Simulation summary

CH3CHCH* → CH3CCH* + H* on Al/Sc-terminated Al3Sc(111)
functional: RPBE//rev-vdW-DF2
remark: not checked against measurements
ΔE_rxn (species adsorbed separately): -0.11 eV

gas-phase dissociation AlMe(OH)⁻ → AlMe + OH⁻
functional: ωB97M-V//ωB97X-D3(BJ)
remark: not checked against measurements
dissociation energy (T = 0 K): 3.22 eV

amorphous gallium zinc oxide with an atomic Ga:Zn ratio of 2:1, O vacancy (charge +1; the missing O was bonded to 2 Ga and 1 Zn; nearest metals Ga at 1.8 Å, Zn at 2.4 Å, Ga at 3.0 Å, Ga at 3.1 Å and Ga at 3.2 Å)
functional: DFT-HSE06
remark: not checked against measurements; a learned potential made the glass
energy of charge state q minus the mean energy of states q−1 and q+1 (q is never stable when positive): 0.18 eV

hydroxylated monoclinic HfO2(-111) surface (2.3 terminal OH/nm², 2.3 bridging OH/nm²), Hf atom (in C9H24HfN3; bonded to 3 N, and to 2 O of the surface) of the adsorbed product of the step O-H* + Hf(NEtMe)4 → O-Hf(NEtMe)3* + HNEtMe, adsorbate coverage of 0.76 per nm²
functional: PBEsol ΔSCF on r2SCAN+rVV10 geometries
remark: its lab check passed, but had no case like this; its calibration, in a metal, may not carry over; the product may have lower forms; less sure for a transition metal in a compound
BE(Hf 4f7/2) relative to E_vac of the surface prior to adsorption (single-line experimental calibration): 20.32 eV

p-OSG (SiCOH) with 2 CH3 per 3 Si (cell composition Si27C18O45H54), reaction Si-CH3 + NH3 → Si-NH2 + CH4 of one molecule with one Si-CH3 bond, scissile bond of 1.84 Å chosen to give a low-energy transition structure, attacked Si center bearing 3 O and 1 C, departing C bearing 3 H and 1 Si, angled 109°, 112° and 112° from that bond
functional: transition-state theory on r2SCAN+rVV10
remark: not checked against measurements; the glass is a bond-switching model; no tunnelling or back reaction
base-10 logarithm of the ZPE-inclusive rate prefactor in s⁻¹ at 900 °C: 11.0

amorphous gallium zinc oxide with an atomic Ga:Zn ratio of 1:1, Ga atom (neighbours O at 1.77 and 1.83 Å; H at 1.75 Å; nearest metal Zn at 2.62 Å; 1.63 Å from the defect) with the most spin in its sphere at an O vacancy holding one H (charge 0; as H on metal; the missing O was bonded to 2 Ga and 1 Zn; nearest metals Ga at 1.6 Å, Ga at 1.9 Å, Zn at 2.5 Å, Zn at 3.0 Å and Zn at 3.3 Å)
functional: HSE06 on r2SCAN geometries
remark: not checked against measurements; a learned potential made the glass; this method's Ga and In couplings were 30 to 70% too small in two measured radicals; the isotropic part lacks core polarization; this form is never the stable one in HSE06
⁶⁹Ga isotropic hyperfine coupling constant: 2104 MHz
principal hyperfine parameter A_ii(⁶⁹Ga), smallest by absolute value: 2020 MHz
⁶⁹Ga hyperfine coupling A_yy (intermediate-magnitude principal value): 2029 MHz
⁶⁹Ga hyperfine coupling A_zz (largest-magnitude principal value): 2262 MHz

germanium (Ge) [Fd-3m, cubic], ordered alloy formed by replacing 1 out of every 16 Ge atoms with Ti, electrically neutral F-43m cell of Ge15Ti, tensile test along [111], fully relaxed apart from the imposed strain
functional: DFT-PBEsol
true stress at 1% elongation: 0.95 GPa
true stress at 2.5% elongation: 2.42 GPa
true stress at 5% elongation: 4.75 GPa
true stress at 7.5% elongation: 6.87 GPa
true stress at 10% elongation: 8.60 GPa
true stress at 12.5% elongation: 9.85 GPa

antimony-doped germanium (Fd-3m) with a substitutional dopant concentration of 6.8×10²⁰ cm⁻³ (1.56 at.%), periodic arrangement of neutral dopant atoms, undoped bulk r2SCAN cell dimensions, without spin-orbit coupling, E_CBM evaluated at L
functional: DFT-r2SCAN
remark: not checked against measurements
number of conduction electrons per impurity atom: 1

reaction Rh(CH2CHCHCH2)(Cp)* → Rh(Cp)* + CH2CHCHCH2* on Rh(211)
functional: r2SCAN+rVV10//rev-vdW-DF2
remark: the same calculation in rev-vdW-DF2 missed its lab check; DFT didn't follow the whole path; the slab's lower magnetic state isn't used
activation energy from the adsorbed reactant: 0.08 eV
saddle-point energy with respect to the gaseous reactant: -4.30 eV

gaseous diethyl ether (Et2O), C atom (bonded to 2 H, O and C; one of 2 alike), free molecule
functional: PBEsol ΔSCF on r2SCAN+rVV10 geometries
vacuum-referenced C 1s core-level binding energy calibrated against one experimental peak: 292.01 eV
C 1s CLS relative to C coordinated to 4 H in an isolated CH4 molecule: 1.17 eV

Mo(NMe2)4 adsorbed on Si(100)-(2×1), with one H on each dimer atom, non-dissociative adsorption, θ = 0.85 nm⁻²
functional: r2SCAN+rVV10
remark: not checked against measurements; the gap nearly closes, so it's sensitive to the cell and method
adsorption energy (negative if bound): -0.71 eV

MgO [Fm-3m], N on O's site next to a vacancy of O, in the lowest form on its migration path
functional: DFT-HSE06
remark: a rival form or path lies close; not checked against measurements
Ω_rel for q = +1 with E_F at the valence-band maximum: 7.3 Å³
relaxation volume of the defect with charge +1, electron chemical potential at the CBM: 17.7 Å³

amorphous In-Ga-Zn-O (In:Ga:Zn = 3:1:1), Ga atom (bonded to 4 O; 3.07 Å from the defect) at interstitial H (charge -1; as H on metal; nearest metals Ga at 1.6 Å, Ga at 2.1 Å, Ga at 3.1 Å, In at 3.2 Å and In at 3.2 Å)
functional: HSE06 on r2SCAN geometries
remark: such values missed their lab check; a learned potential made the glass; usually not the lowest form at this charge
C_Q(⁷¹Ga): -27.3 MHz

rutile SnO2 [P42/mnm], F on O's site next to a vacancy of Sn, charge -2, spin 1/2, about C1 symmetry, nucleus: Sn with 6 O at 2.02 to 2.08 Å, 2.07 Å from the atom with the most spin
functional: DD-PBE0 on HSE06 geometries
remark: the isotropic part lacks core polarization
isotropic ¹¹⁹Sn hyperfine coupling constant A_iso: 238 MHz
anisotropic part (A∥ − a)/2 of the ¹¹⁹Sn hyperfine interaction: 5.24 MHz

copper dialuminide (CuAl2) [I4/mcm, tetragonal], Cl_i defect, lowest-energy site, Cl coordinated by 4 Al, relative to gas-phase Cl2
functional: PBEsol on rescaled r2SCAN geometries
remark: not checked against measurements
solution energy without ZPE correction: 1.17 eV
solution energy including r2SCAN zero-point energy: 1.19 eV

Ru(Me-amd)2 adsorbed on Ru(10-11), Me-amd: N,N'-dimethylacetamidinate
functional: RPBE//rev-vdW-DF2
remark: the same calculation in rev-vdW-DF2 missed its lab check
formation energy ΔE_f with respect to solid ruthenium and gaseous CH4, NH3 and H2: 10.34 eV

monoclinic zirconia [P2_1/c, monoclinic], C_O–V_O, charge +1, spin 1/2, on the O site with 4 Zr at a mean 2.21 Å and the O site with 3 Zr at a mean 2.09 Å, about C1 symmetry, nucleus: Zr with 5 O at 2.05 to 2.18 Å and 1 C at 2.18 Å, 2.18 Å from the atom with the most spin
functional: DFT-HSE06
remark: this charge is never the stable one; the isotropic part is numerically unsure by about 3 MHz; the isotropic part lacks core polarization
⁹¹Zr hyperfine interaction tensor eigenvalue closest to zero: -9.92 MHz
⁹¹Zr hyperfine interaction tensor eigenvalue of second-largest magnitude: -12.4 MHz
⁹¹Zr hyperfine interaction tensor eigenvalue of greatest magnitude: -25.4 MHz

the reaction HCHO* → HCO* + H* on Mo(110)
functional: harmonic transition-state theory on optB88-vdW//rev-vdW-DF2
remark: the same calculation in rev-vdW-DF2 missed its lab check on barriers
decadic logarithm of the forward rate coefficient in s⁻¹ at 200 °C: 9.6
decadic logarithm of the forward rate coefficient in s⁻¹ at 300 °C: 10.3
decadic logarithm of the forward rate coefficient in s⁻¹ at 400 °C: 10.7
log10 of the reverse rate coefficient in s⁻¹ per surface site at 300 °C, for unit coverages of the reacting species: 5.4
log10 of the reaction probability per gas-surface collision at 300 °C: 0.0

SiClCH2CHCH2 adsorbed on the (111) facet of NiSi2 with Si as the terminating layer
functional: rev-vdW-DF2
net QTAIM charge on the adsorbate: -1.00 e
Δφ on adsorption at 1.15 nm² per adsorbate: -0.18 eV
highest harmonic vibrational frequency of the adsorbate: 2974 cm-1

amorphous InGaZnO4 of low density (5.24 g/cm³), hydroxyl's O at an O vacancy holding two H (charge +2)
functional: HSE06 ΔSCF on r2SCAN geometries
remark: a learned potential made the glass; without the cell's charged background, about 0.2 eV higher per unit of positive charge; some sites include a lasting rearrangement of the glass
O 1s BE shift vs. the defect-free film's O mean (average of 8 sites): 1.56 eV
O 1s core-level shift (CLS) from the mean O 1s BE of the defect-free film, minimum across 8 sites: 0.86 eV
O 1s core-level binding energy shift relative to the O average in the defect-free film (maximum over 8 sites): 2.37 eV

[Ni(SO3)(H2O)5] in water, octahedral, triplet, ligand bound by 1 O; ligand, in any protonation state: sulfite
functional: B3LYP-D4/C-PCM with no outer waters
maximum harmonic frequency ω_max: 3827 cm-1

B2 nickel monoaluminide, Sc_Al defect
functional: RPBE
remark: not checked against measurements
V_rel: 7.9 Å³
strain derivative of the formation energy under tensile biaxial strain in the (001) plane: -51 meV/%
slope of defect formation energy vs. axial tensile strain, uniaxial stress in the [100] direction: -15 meV/%

single Y atom on Se-deficient freestanding monolayer 1H-MoSe2, one Se atom removed from the top surface
functional: rev-vdW-DF2 on r2SCAN+rVV10 geometries
remark: not checked against measurements
E_a for penetration of the sheet from above, from the landing site: 4.84 eV
out-of-plane diffusion barrier across the sheet from the bottom side, from the landing site: 1.78 eV

aluminum (Al) [Fm-3m, cubic], Al-site In at the energy barrier top for 1/6[11-2] shear on (111)
functional: DFT-r2SCAN
remark: not checked against measurements
E_seg at the site nearest the fault plane, negative for binding: -0.103 eV
change in fault energy per 1% of sites, estimated for a dilute random solid solution: -5.1 mJ/m²

La_Hf–V_O complex at the 180° (010) domain wall in orthorhombic Pca2_1 HfO2, Pbca-type wall reversing the tetragonal pattern but keeping polar-layer registry, q = +1 complex involving a 3-coordinate O site, at (0, 0, 0) and (0.25, -0.25, -0.25) in the paraelectric parent cell, one per 53 Å² of wall
functional: r2SCAN+rVV10
remark: the defect changes its form as the wall passes
shortest La bond length at the most stable site at the domain wall: 2.35 Å
La Bader charge at the energetically favored wall site: 2.15 e

NH2/NH-terminated a-Si3N4 (4.3 NH2 nm⁻², 4.3 NH nm⁻²), Hf atom (in Br3Hf; bonded to 3 Br, and to 2 N of the surface) of reacted HfBr4 (split into Br3Hf (on N) and Br (on Si)), adsorbate coverage of 0.86 per nm²
functional: PBEsol ΔSCF on r2SCAN+rVV10 geometries
remark: its lab check passed, but had no case like this; one small patch, and a learned potential made the glass; the surface is metastable, as it has a lower form; its calibration, in a metal, may not carry over; other products may be lower; less sure, as electrons probably drifted into a level that the hole pulls down; less sure for a transition metal in a compound
BE(Hf 4f7/2) relative to E_vac of the surface prior to adsorption (single-line experimental calibration): 20.61 eV

(110) RuAl with 4.0 F nm⁻² on its terrace, etch step *AlF + *F → AlF2(g) (the Al is an adatom, and takes F from the terrace), 1.00 nm² surface cell
functional: RPBE//r2SCAN+rVV10
remark: not checked against measurements; its electronic state is in doubt; r2SCAN+rVV10's magnetism here may be an artefact; the open-shell product is less sure
ΔE_rxn including desorption of the products: 2.13 eV
reaction energy of the product desorption step: 2.60 eV

gaseous Ir(allyl)(CO), name: (allyl)(carbonyl)iridium
functional: binary-encounter-Bethe (BEB) theory on Hartree-Fock orbitals with an ωB97M-V threshold
remark: not checked against measurements; Hartree-Fock's electronic state may differ from DFT's
total electron impact ionisation cross-section at 8 eV: 0.0977 Å²
total electron impact ionisation cross-section at 10 eV: 0.623 Å²
total electron impact ionisation cross-section at 12 eV: 1.75 Å²
total electron impact ionisation cross-section at 15 eV: 3.60 Å²
total electron impact ionisation cross-section at 20 eV: 6.85 Å²
total electron impact ionisation cross-section at 30 eV: 11.8 Å²

the aqueous oxidation of the Si-C bond of Si(OSiH3)3-CH3 (a cluster model of a low-k organosilicate) by peracetic acid, 3 further explicit waters, etchant at 1 mol/L, multistep oxidation
functional: PBE0-D3(BJ)/SMD//B3LYP-D4
remark: this method missed its lab check; in ωB97M-V/SMD it lies below a neighboring minimum, so is no barrier from that side
first transition-state Gibbs energy referenced to infinitely separated reactants (silicon–oxygen bond formation and 3 hydrogen transfers, 25 °C): 92.3 kJ/mol

AlMe2Cl adsorbed on α-cristobalite SiO2(101) with 4.9 F per nm², non-dissociative adsorption, θ = 0.61 nm⁻²
functional: ωB97M-V//r2SCAN+rVV10
remark: not checked against measurements; counts from the monomer, though the vapour can be largely dimers
adsorption energy (negative if bound): -0.64 eV

one Ta atom on a free-standing 1H-MoTe2 monolayer with a top-bottom Te vacancy pair at the closest possible separation
functional: r2SCAN+rVV10
remark: this method missed its lab check
binding strength at the deepest site, measured from the isolated atom (positive if bound): 6.94 eV
saddle-point energy for passing through, measured from the free-atom limit: -5.99 eV
adsorption energy at the most stable site relative to bulk Ta, negative if more stable than the bulk: 1.37 eV
relative energy of the pass-through transition state (zero: Ta atom in its bulk): 2.31 eV
ΔE_min (ref. adatom on pristine sheet): -4.49 eV
relative energy of the pass-through transition state (zero: adatom on pristine sheet): -3.55 eV

bare cubic TaN(100), distorted, surface Ta atom (bonded to 5 N, and to O of the adsorbate; 0.6 Å below the adsorbate-free surface's top heavy atom; one of 2 alike) beside reacted EtCOOH (split into C3H5O2 (on Ta) and H (on Ta)), coverage 0.65 per nm²
functional: RPBE ΔSCF on r2SCAN+rVV10 geometries
remark: its lab check passed, but had no case like this; the thin slab distorts; the surface is metastable, as it has a lower form; the slab is probably too thin, so it may be 0.4 eV off; other products may be lower
ΔBE(Ta 4f7/2) vs. the substrate peak: -0.12 eV